Simulation summary

With HSE, we obtain for zinc-blende CdSe a computed minimum vertical gap between the valence and conduction bands of 1.52 eV. In the lab, it shows a band gap of 1.67 eV (zincblende). Calculations on Ag<sub>2</sub>NiCl<sub>4</sub> in Cmmm with r2SCAN+U yield a computed minimum vertical gap between the valence and conduction bands of 1.83 eV. With HSE, we obtain for LiCaH<sub>3</sub> in R-3c a computed minimum vertical gap between the valence and conduction bands of 3.58 eV. With HSE, we obtain for Tl<sub>2</sub>HgO<sub>2</sub> in P-3m1 a computed minimum vertical gap between the valence and conduction bands of 2.56 eV. Calculations on Fe<sub>2</sub>HfBr<sub>10</sub> in P2/c with r2SCAN+rVV10 yield a computed minimum vertical gap between the valence and conduction bands of 1.02 eV. With HSE, we obtain for In3TaS4 in I-43m a computed minimum vertical gap between the valence and conduction bands of 2.76 eV. Calculations on MgBeF<sub>4</sub> in I-4 with HSE yield a computed minimum vertical gap between the valence and conduction bands of 9.26 eV. With HSE, we obtain for AgP<sub>4</sub>Br in P2<sub>1</sub> a computed minimum vertical gap between the valence and conduction bands of 1.29 eV. Calculations on Li<sub>5</sub>GeN<sub>3</sub> in C2/m with HSE yield a computed minimum vertical gap between the valence and conduction bands of 3.82 eV. Calculations on RbHgOBr in Pmma with GGA-PBE yield a computed minimum vertical gap between the valence and conduction bands of 2.37 eV. With HSE, we obtain for TlCuZnSe<sub>2</sub> in I-4m2 a computed minimum vertical gap between the valence and conduction bands of 1.67 eV. With HSE, we obtain for Ra<sub>3</sub>SrTe<sub>4</sub> in Pm-3m a computed minimum vertical gap between the valence and conduction bands of 2.54 eV.